Computed values

compound; system; functional; remark; log10 k_des (s⁻¹) at 200 °C; log10 k_des (s⁻¹) at 300 °C; log10 k_des (s⁻¹) at 400 °C
HMe-amd adsorbed on Ru/Si-terminated CsCl-type RuSi(110); HMe-amd: N,N'-dimethylacetamidine; detailed balance with unit sticking on r²SCAN+rVV10//rev-vdW-DF2; the same calculation in rev-vdW-DF2 missed its lab check on binding energies; 3.1; 5.7; 7.5